We ran PET-OMat-S (machine-learned potential) on trigonal AuAg2Sb in P3m1, no. 156 and found that its GH is 5.51 GPa, its polycrystalline Young's modulus (Hill) is 16.15 GPa, its single-crystal elastic constant C11 is 88.06 GPa, its single-crystal elastic constant C12 is 82.99 GPa, its single-crystal elastic constant C13 is 64.34 GPa and its single-crystal elastic constant C33 is 127.3 GPa.
We ran GGA-PBEsol on Cd2Nb2O7 in Fd-3m and found that its GH is 80.48 GPa, its polycrystalline Young's modulus (Hill) is 206.6 GPa, its single-crystal elastic constant C11 is 259.1 GPa, its single-crystal elastic constant C12 is 108.8 GPa and its single-crystal elastic constant C44 is 84.23 GPa.
When γ′-TiNi3 is calculated with SevenNet-0 (machine-learned potential), the GH is 59.23 GPa, the polycrystalline Young's modulus (Hill) is 161.9 GPa, the single-crystal elastic constant C11 is 263.6 GPa, the single-crystal elastic constant C12 is 171.4 GPa, the single-crystal elastic constant C44 is 70.04 GPa and the polycrystalline Poisson's ratio ν (Hill average) is 0.366.
We ran PET-OMat-S+D3(BJ) (machine-learned potential) on monoclinic HgMnTe2 in Cm, no. 8 and found that its GH is 10.65 GPa, its polycrystalline Young's modulus (Hill) is 29.35 GPa, its maximum phonon frequency at Γ (simulation cell) is 188.9 cm^-1, its polycrystalline Poisson's ratio ν (Hill average) is 0.378, its longitudinal sound velocity vl (polycrystalline) is 2.885 km s⁻¹ and its polycrystalline transverse sound velocity is 1.276 km s⁻¹.
We ran SevenNet-0 (machine-learned potential) on HgZnSTe in R3m and found that its GH is 8.70 GPa, its polycrystalline Young's modulus (Hill) is 24.37 GPa, its single-crystal elastic constant C11 is 50.82 GPa, its single-crystal elastic constant C12 is 31.15 GPa, its single-crystal elastic constant C13 is 33.03 GPa and its single-crystal elastic constant C33 is 77.16 GPa.
We ran MACE-MPA-0 (machine-learned potential) on orthorhombic Mn2AlGa2 in Cmmm, no. 65 and found that its GH is 37.75 GPa, its polycrystalline Young's modulus (Hill) is 100.7 GPa, its polycrystalline Poisson's ratio ν (Hill average) is 0.334, its longitudinal sound velocity vl (polycrystalline) is 4.837 km s⁻¹, its polycrystalline transverse sound velocity is 2.417 km s⁻¹ and its Debye temperature from elastic constants is 333.4 K.
We ran MACE-MPA-0 (machine-learned potential) on Ba2NbSnO6 in I4/m and found that its GH is 70.72 GPa, its polycrystalline Young's modulus (Hill) is 166.1 GPa, its single-crystal elastic constant C11 is 178.5 GPa, its single-crystal elastic constant C12 is 42.54 GPa, its single-crystal elastic constant C13 is 34.52 GPa and its single-crystal elastic constant C33 is 184.5 GPa.
We ran GGA-PBEsol on cubic Cd4SeS3 in P-43m, no. 215 and found that its GH is 16.82 GPa, its polycrystalline Young's modulus (Hill) is 46.08 GPa, its single-crystal elastic constant C11 is 71.51 GPa, its single-crystal elastic constant C12 is 52.67 GPa and its single-crystal elastic constant C44 is 24.80 GPa.